Formula & Symmetry & System & Functional & Remark & Formation energy [eV] \\
\hline
ScHfPt6 & P4/mmm & neutral Pt vacancy (next to 2 Hf, 8 Pt and 2 Sc), 32-atom cell, from the pure elements & HSE & doubtful: it includes the strain energy of another functional's geometry & 2.38 \\
AuAg & P$\bar{3}$m1 & neutral interstitial Ar atom, 36-atom cell, Au-rich growth conditions & r²SCAN & - & 7.10 \\
Ti$_{2}$NbIn & P4/mmm & neutral Ti-site vacancy, pure-element reservoirs, 32-atom supercell & r²SCAN & - & 2.58 \\
Ta$_{2}$MoVS$_{8}$ & Pmm2 & neutral S-site vacancy (next to 1 Mo and 2 Ta), pure-element reservoirs, 24-atom supercell & r²SCAN & doubtful: it includes the strain energy of another functional's geometry & 3.07 \\
HfTi2O6 & Cm & neutral Ti vacancy (site 1 of 2), 36-atom cell, from the pure elements & r²SCAN & - & 15.73 \\
UPdSn & P6$_{3}$/mmc & neutral U-site vacancy, pure-element reservoirs, 36-atom supercell & GGA-PBEsol & - & 1.08 \\
Cu$_{2}$ZnSnO$_{4}$ & C2/m & neutral Zn on the Sn site, pure-element reservoirs, 32-atom supercell & r2SCAN+D3(BJ) & - & 1.73 \\
Y$_{4}$Bi$_{3}$ & I$\bar{4}$3d & neutral Y on the Bi site, 28-atom cell, Y-rich growth conditions & HSE & doubtful: it includes the strain energy of another functional's geometry & 1.67 \\
Sc$_{2}$IrAg & Fm$\bar{3}$m & neutral Sc-site vacancy, pure-element reservoirs, 32-atom supercell & r²SCAN & doubtful & 2.90 \\
SrAuO$_{2}$ & C2/m & neutral Sr-site vacancy, pure-element reservoirs, 24-atom supercell & HSE & doubtful: it includes the strain energy of another functional's geometry & 8.89 \\
Pt$_{2}$Te$_{3}$ & R$\bar{3}$c & neutral Te-site vacancy, 30-atom cell, Te-rich growth conditions & r²SCAN & - & 1.68 \\
ZnBi$_{2}$MnO$_{6}$ & R3 & neutral Bi-site vacancy (site 2 of 2), pure-element reservoirs, 30-atom supercell & r2SCAN+rVV10 & - & 5.96 \\
W$_{4}$Mo$_{3}$ & C2/m & neutral W-site vacancy (site 2 of 2), 28-atom cell, Mo-rich growth conditions & PET-OMat-S (machine-learned potential) & - & 3.24 \\
WPt$_{6}$Au & P4/mmm & neutral Pt on the W site, pure-element reservoirs, 32-atom supercell & GGA-PBEsol & - & 1.31 \\
LaCoIn$_{5}$ & P4/mmm & neutral La on the In site (12-fold site), pure-element reservoirs, 28-atom supercell & GGA-PBEsol & - & 1.09 \\
Zn$_{6}$S$_{2}$Se$_{3}$Te & P$\bar{4}$m2 & neutral Se-site vacancy (site 2 of 2), pure-element reservoirs, 24-atom supercell & GGA-PBEsol & - & 3.41 \\
rhombohedral Li2AgInCl6 & R3 & neutral indium self-interstitial (In(i)), 30-atom supercell, elemental reference states & OFR2 & doubtful: it includes the strain energy of another functional's geometry & 1.22 \\
NiAl$_{4}$ & I4/mmm & neutral Ni on the Al site (13-fold site), 45-atom cell, Al-rich growth conditions & GGA-PBEsol & doubtful & 0.93 \\
ordered In$_{0.25}$Ga$_{0.75}$As & Pm & neutral As on the In site, pure-element reservoirs, 32-atom supercell & r2SCAN+rVV10 & - & 1.97 \\
TaRhNi$_{4}$ & F$\bar{4}$3m & neutral Ni-site vacancy, pure-element reservoirs, 24-atom supercell & r²SCAN & - & 1.55 \\
double perovskite Ba2CdWO6 & Fm-3m & neutral Ba vacancy, 30-atom cell, from the pure elements & GGA-PBEsol & - & 8.85 \\
La$_{3}$RhAl$_{3}$Ge$_{2}$ & P31m & neutral Ge-site vacancy, pure-element reservoirs, 27-atom supercell & r2SCAN+SOC & - & 2.17 \\
CdSn5Se6 & C2/m & neutral Se vacancy (site 1 of 2), 36-atom cell, from the pure elements & HSE & - & 1.53 \\
Ti$_{2}$Ni$_{2}$Cu$_{2}$InAl & P$\bar{4}$m2 & neutral Cu on the Ti site (14-fold site), pure-element reservoirs, 32-atom supercell & HSE & doubtful: it includes the strain energy of another functional's geometry & 1.13 \\